Computed values

crystal	symmetry	system	theory	remark	result
K2ZrO2(O2)	Pbcn	-	r²SCAN	-	volume 16.6 Å³ per atom
Na2MnPt3	R-3m	-	r²SCAN	-	density 10.72 g/cm³; energy above competing phases 29 meV/atom; cohesive energy 4.20 eV/atom; states at Fermi level 0.39 per eV per atom
Ti2TaAl9	I4/mmm	-	r²SCAN	-	calculated band gap 0.00 eV
LaPr3Ga4O12	Pm	-	HSE	4f levels left out	calculated band gap with spin-orbit coupling 5.45 eV
TlInGa2N4	I-42m	-	HSE	-	calculated band gap 0.74 eV
CsRbBeSiTe4	C2	Li at the Be position	the study of a defect (r2SCAN+rVV10, against HSE06's band edges, with one trapped carrier's self-interaction removed)	-	dopant's formation energy in mid-gap -0.06 eV
Zr2TiSi2	P4/mbm	-	r²SCAN	-	bulk modulus 140 GPa
Mg3Co2Sc2O8	Fmmm	-	HSE	-	largest atomic moment 2.59 μB; magnetisation 0.00 T; lead of parallel spins over the best other order -86.1 meV per magnetic atom
Li2Ni12As7	P-6	face: (0 0 1)	r2SCAN+rVV10	-	share of the equilibrium shape on {0001} 0.0 %
ZrPt5Al	C2/m	-	r²SCAN	-	bulk modulus 224 GPa
Cs3Li2MgPSeS	P4/nmm	-	HSE	-	calculated least direct gap 2.14 eV; calculated band gap with spin-orbit coupling 2.11 eV
Ba2BiInS5	Cmc2_1	-	r2SCAN+rVV10	-	bulk modulus 46 GPa
MnSiAs2O6	P-1	-	r2SCAN+U	-	density 3.53 g/cm³; energy above competing phases 10 meV/atom
Ca3Mg5F16	P2/c	-	r2SCAN+rVV10	-	density 3.21 g/cm³; energy above competing phases 26 meV/atom; cohesive energy 5.25 eV/atom
V2SiC	P63/mmc	-	r²SCAN	-	volume 11.2 Å³ per atom
Ca3MgSnTe5	P3m1	-	r2SCAN+rVV10	-	formation energy -1.39 eV per atom